First-principles data

- melt-quenched amorphous aluminum hafnium oxide (Al₀.₉₅Hf₀.₀₅O₁.₅₂₅): r²SCAN (remark: a learned potential made the glass) static dielectric constant 8.56
- melt-quenched amorphous lanthanum tantalum hafnium oxide (Ta/(La+Ta+Hf) = 0.31, Hf/(La+Ta+Hf) = 0.27): r²SCAN (remark: a learned potential made the glass) static dielectric constant 20.6
- melt-quenched amorphous zirconium aluminum barium oxide (Al/(Zr+Al+Ba) = 0.17, Ba/(Zr+Al+Ba) = 0.16): r²SCAN (remark: a learned potential made the glass) static dielectric constant 19.4
- amorphous Si77Sr23 oxynitride with 73% N: r²SCAN (remark: a learned potential made the glass) static dielectric constant 9.53